Computed values

Calculations on a (100) slab of silver antimonide Ag8Sb in I4/mmm (film thickness 8.7 Å) with optPBE-vdW yield an average DOS within approximately ±0.2 eV of the Fermi level of 0.272 states/eV per atom. With HSE06, we obtain for the (100) surface of SrCa2Ga2 in I4/mmm (12.1 Å film) an average DOS within approximately ±0.2 eV of the Fermi level of 0.625 states/eV per atom.